Calculated properties

NiTe2 (P63/mmc, #194) by RPA@r2SCAN => formation energy per atom -0.09 eV per atom; vs measured: NiTe2 (P-3m1): formation enthalpy = -21 kcal/mol (298 K)
In2V3HfC2 (P3m1, #156) by PET-OMAD-S (machine-learned potential) => formation energy per atom -0.47 eV per atom